Calculated properties

Calculations on Al₂Cu(001) surface [Immm, no. 71] (8.3 Å film) with PBEsol yield a surface energy of 1.1 J/m².
With PBEsol, we obtain for Heusler TiCo₂Sn(110) surface [Fm3̄m, no. 225] (6.4 Å film) a work function of 4.4 eV.
With PBEsol, we obtain for Sr₂HfRuO₆ [I4/m, no. 87] a lattice constant a of 5.605 Å and a lattice constant c of 8.032 Å.
With r2SCAN+D3(BJ), we obtain for the (0001) surface of α-Ga2O3 [R-3c] (6.7 Å film) an ionization potential of 7.3 eV.
With HSE06, we obtain for a La-on-Mg substitution (LaMg) in MgZn₂Te₃ [P3m1, no. 156] (1 in 4) (remark: doubtful) a net spin moment of the cell of 0.005 μB and a largest spin moment on one atom of 0.001 μB.
With MACE-MPA-0 (machine-learned potential), we obtain for InScO₃(112̄0) surface [R3c, no. 161] (8.2 Å film) a surface energy of 1.3 J/m².
With r2SCAN, we obtain for ordered Sn₀.₂₅Si₀.₇₅ [P3m1, no. 156] a volume of 23 Å³ per atom.
With HSE06, we obtain for AlSc4N5 [I4/m] a calculated smallest direct gap of 2.268 eV.
With r2SCAN+D4, we obtain for ordered Cd₀.₅Hg₀.₅Se(112̄0) surface [P3m1, no. 156] (6.6 Å film) (remark: doubtful: it includes the strain energy of another functional's geometry) a surface energy of 0.3 J/m².
Calculations on SnPbGeSiO8 [Pmmm] with MACE-MPA-0 (machine-learned potential) yield a shear modulus (Hill average) of 83.33 GPa, a Young's modulus (Hill average) of 216.5 GPa, a highest zone-centre vibration of the computed cell of 773.3 cm⁻¹, a Poisson's ratio (Hill average) of 0.299, a longitudinal speed of sound in a polycrystal of 6.559 km/s and a transverse speed of sound in a polycrystal of 3.512 km/s.
With PBEsol, we obtain for monoclinic InGaO₃(100) surface (19.0 Å film) an electron affinity of 5.0 eV.
Calculations on Cs₃CuO [P6₃/mmc, no. 194] with r2SCAN yield a density of 4.010 g/cm³, a mean distance to the nearest neighbour of 3.057 Å, a lattice constant a of 7.988 Å, a lattice constant c of 7.168 Å and a mean distance from Cu to its 12 nearest neighbours of 4.163 Å.
With PBEsol, we obtain for HfTiO4 [C2/m] a lattice constant a of 10.77 Å, a lattice constant b of 3.885 Å, a lattice constant c of 7.754 Å, a density of 6.377 g/cm³, a mean distance to the nearest neighbour of 1.961 Å and a β of the conventional cell of 111.2 °. As measured, HfTiO4 (Pbcn) has a density of 7.21 g/cm³.
Calculations on ordered Sn₀.₂₅Si₀.₂₅Ge₀.₅O₂ [P2, no. 3] with rigid-ion Morse (force field) yield a shear modulus (Hill average) of 103.0 GPa, a Young's modulus (Hill average) of 264.4 GPa, a highest zone-centre vibration of the computed cell of 933.9 cm⁻¹, a Poisson's ratio (Hill average) of 0.283, a longitudinal speed of sound in a polycrystal of 7.588 km/s and a transverse speed of sound in a polycrystal of 4.173 km/s.
Calculations on ordered In₀.₅Ga₀.₂₅Al₀.₂₅P [Cm, no. 8] with PBEsol yield a calculated band gap of 1.2 eV. When In0.5Ga0.25Al0.25P (alloy, F-43m) is measured, the band gap is 2.25 eV (disordered alloy, at direct-indirect crossover composition).
Calculations on a substitutional Au impurity (AuCo) in cobalt metal (Co) [Fm3̄m, no. 225] (1 in 27) with PBE yield a density of states within about 0.4 eV of the Fermi level of 1.109 states/eV per atom, a spin polarisation near the Fermi level of -69.43 % and a largest spin moment on one atom of 1.700 μB.